trigonal KCdCrBr6 (potassium cadmium chromium bromide) (space group P312, no. 149), (0001)-plane biaxial strain: +1% by r2SCAN meta-GGA => magnetic moment 0.33 μB per atom
W3VSe8 (space group P-6m2), -1.6% biaxial strain in the (10-10) plane by rev-vdW-DF2 => magnetic moment 0.07 μB per atom
tetragonal Mn-Fe-Pt-Pd compound Mn2FePtPd2 (space group P4mm, no. 99), under uniaxial strain of -1.5% in the [110] direction by DFT (PBEsol) (remark: not the ground state) => magnetic moment 1.97 μB per atom
tetragonal Lu-Mn-Sn compound LuMn2Sn2 (space group I4/mmm, no. 139), -4.5% biaxial (100) strain at constant perpendicular cell length by r2SCAN meta-GGA (remark: not the ground state) => magnetic moment 0.04 μB per atom
hexagonal Co-Ni compound Co3Ni (space group P-6m2, no. 187) by WC => magnetic moment 1.35 μB per atom
rhombohedral Pt-Co-Ni compound PtCo3Ni (space group R3m, no. 160), under uniaxial strain of +1.5% in the [010] direction by DFT-LDA => magnetic moment 1.18 μB per atom
monoclinic Ti-Co compound TiCo5 (space group Cm, no. 8) by r2SCAN meta-GGA (remark: doubtful: a reported test of magnetic order or of stability may not show what is said of it) => magnetic moment 1.07 μB per atom
tetragonal Dy-Cu-Ga compound Dy2CuGa (space group P4/mmm, no. 123), under uniaxial strain of -2.25% in the [001] direction by HISS (remark: not the ground state) => magnetic moment 2.58 μB per atom
cubic Ca-Mg-Co compound CaMgCo4 (space group F-43m, no. 216), under uniaxial strain of +1.5% in the [001] direction by DFT-LDA => magnetic moment 0.79 μB per atom
double perovskite Sr2NiReO6 by DFT (PBEsol) => magnetic moment 0.10 μB per atom
monoclinic Fe-Ru-Co-Pt compound FeRu2Co2Pt4 (space group Cm, no. 8) by r2SCAN meta-GGA => magnetic moment 1.18 μB per atom
TiCo7 (space group P-6m2), -0.75% biaxial strain in the (0001) plane by r2SCAN meta-GGA (remark: doubtful) => magnetic moment 1.22 μB per atom
hexagonal Cr-Au compound CrAu3 (space group P6_3/mmc, no. 194), 90° spiral magnetic order by DFT (PBEsol) => magnetic moment 0.00 μB per atom
tetragonal As2 Ba1 Ca1 Mn1 O2 Zn2 (space group I4mm, no. 107) by r2SCAN meta-GGA => magnetic moment 0.54 μB per atom
trigonal NaBaVF6 (sodium barium vanadium fluoride) (space group P312, no. 149) by rSCAN => magnetic moment 0.22 μB per atom
hexagonal CsVCl3 (cesium vanadium trichloride) (space group P6_3/mmc, no. 194), (0001)-plane biaxial strain: +1.5% by PBEsol+U (remark: doubtful: the run may have ended in a false, metastable or unconverged electronic or spin state) => magnetic moment 0.45 μB per atom